Within HSE06 on r2SCAN+rVV10 geometries, monoclinic (P21/c) ZrO2 (clamped to the polar phase's (001) plane at -3% biaxial strain, in its own lowest orientation) (remark: not checked against measurements) is found to have a highest filled level relative to the polar Pca21 film's (aligned at the anions) of -0.15 eV and a lowest empty level relative to the polar Pca21 film's (aligned at the anions) of -0.24 eV.